Simulation summary

Sn7S3SeTe3 (space group R3m) by SevenNet-0 (machine-learned potential) => energy of formation -0.37 eV per atom
TaPt6Ni2 (space group C2/m) by r2SCAN meta-GGA => energy of formation -0.37 eV per atom
Ag2SbGaSe4 (space group Aem2) by r2SCAN meta-GGA => energy of formation -0.26 eV per atom
Hf2Ru (space group I4/mmm) by DFT (PBEsol) => energy of formation -0.45 eV per atom
BeCd5S4Te2 (space group P3m1) by DFT (PBEsol) => energy of formation -0.52 eV per atom
AlB5N3As3 (space group Amm2) by OFR2 (remark: doubtful: it includes the strain energy of another functional's geometry) => energy of formation 0.06 eV per atom
BaLuP2O8 (space group P-3m1) by HSE06 hybrid DFT (remark: doubtful: it includes the strain energy of another functional's geometry) => energy of formation -2.72 eV per atom
Ta3W3Cr2 (space group Immm) by HSE06 hybrid DFT => energy of formation 0.24 eV per atom
Fe6AlSi (space group R-3m) by r2SCAN+rVV10 (remark: doubtful: it includes the strain energy of another functional's geometry) => energy of formation -0.18 eV per atom
Zr2AuNiCu2In2 (space group P-4m2) by r2SCAN meta-GGA => energy of formation -0.40 eV per atom
Li6PO5Br (space group F-43m) by RPA@r2SCAN (remark: doubtful: it includes the strain energy of another functional's geometry) => energy of formation -2.37 eV per atom
Fe6InSb (space group P4/mmm) by r2SCAN meta-GGA => energy of formation 0.11 eV per atom
SnGeTe2 (space group R-3m) by WC (remark: doubtful: it includes the strain energy of another functional's geometry) => energy of formation -0.18 eV per atom
Zr3HfO8 (space group Pmm2) by DFT (PBEsol) => energy of formation -3.57 eV per atom
Ni3Ag3Ga2 (space group Pmmm) by HSE06 hybrid DFT => energy of formation -0.03 eV per atom
Hf2Mn2Zn (space group Immm) by vdW-DF-cx => energy of formation -0.12 eV per atom
PbF4 (space group C2/c) by vdW-DF-C09 (remark: doubtful: it includes the strain energy of another functional's geometry) => energy of formation -1.88 eV per atom [expt.: PbF4 (I4/mmm): formation enthalpy = -222.3 kcal/mol (single crystal, 298 K)]
Zr3TaSn2 (space group P-3m1) by RPA@r2SCAN => energy of formation -0.40 eV per atom
CoPd4NiSn2 (space group Amm2) by MACE-MPA-0 (machine-learned potential) => energy of formation -0.28 eV per atom
MgHg5S3Te3 (space group P3m1) by r2SCAN meta-GGA (remark: doubtful) => energy of formation -0.32 eV per atom
FeCoSi (space group P63/mmc) by r2SCAN meta-GGA (remark: doubtful) => energy of formation -0.26 eV per atom
HfZr4CN4 (space group R3m) by DFT (PBEsol) => energy of formation -1.78 eV per atom
Ba2Pd4Sn3Bi (space group P-4m2) by r2SCAN meta-GGA => energy of formation -0.73 eV per atom
Zr2Ir2Zn (space group P4/mbm) by DFT (PBEsol) => energy of formation -0.59 eV per atom